Calculated properties

PBE gives Ga4AsSb3 (space group R3m) a density of states within about 0.4 eV of the Fermi level of 0.054 states/eV per atom. EAM (force field) gives the neutral Ag self-interstitial (Ag_i) in hcp silver (under -0.75% of biaxial strain in the (0001) plane, 36-atom cell, from the pure elements) a defect formation energy of 3.24 eV.